DFT results

formula & symmetry & functional & remark & heat of formation [eV per atom] \\
\hline
GaCu2BS4 & #82 & DFT-PBEsol & - & -0.52 \\
Al3GaSb2Bi2 & #42 & DFT-HSE06 & - & -0.15 \\
Mg5AsP7 & Cm & DFT-r2SCAN & - & -0.50 \\
BaFe2PAs & I4mm & WC & doubtful: it includes the strain energy of another functional's geometry & -0.74 \\
CuPt4Ta3 & #47 & DFT (LDA) & doubtful: it includes the strain energy of another functional's geometry & -0.50 \\
Zr2AuZn & Pmmm & DFT-PBEsol & - & -0.41 \\
Cu6PdRh & #123 & PET-OMat-S (machine-learned potential) & - & -0.03 \\
Ga4NP3 & #38 & SCAN+rVV10 & doubtful: it includes the strain energy of another functional's geometry & -0.32 \\
TiNbPt6 & P4/mmm & PET-MAD-S 1.6 (machine-learned potential) & - & -0.76 \\
MgSiSb2 & #33 & MACE-MPA-0 (machine-learned potential) & - & -0.04 \\
MoNbHfN3 & #149 & r²SCAN+rVV10 & - & -1.18 \\
InCuAg2 & #25 & DFT-r2SCAN & doubtful: it relaxed to a cell whose proportions differ from the given one's by over 8% & 0.04 \\
AlMn2Ge & #107 & DFT-PBEsol & - & -0.23 \\
Y2BiO2 & I4/mmm & DFT-HSE06 & - & -2.85 \\
CaAsN & #11 & PET-OMAD-S (machine-learned potential) & - & -0.73 \\
AuZrGe2 & #123 & DFT-r2SCAN & - & -0.36 \\